DFT results

At the r2SCAN level, BaSbO3 (P-1) (remark: doubtful) shows a hole effective mass m_h* harmonically averaged over directions of 0.655 m_e.
At the PBEsol level, Cu2SiO3 (Cmc2_1, no. 36) shows a hole effective mass m_h* harmonically averaged over directions of 1.333 m_e, an isotropic shear modulus μ (Hill approximation) of 16.56 GPa, an E_VRH of 42.45 GPa, a Poisson's ratio (Voigt–Reuss–Hill average) of 0.282 and an isotropic aggregate V_P of 3.549 km s⁻¹.